Computed values

At the HSE06 level, PbNi₆Ti in P4/mmm, tetragonal shows a formation energy from the elements of -0.15 eV atom⁻¹.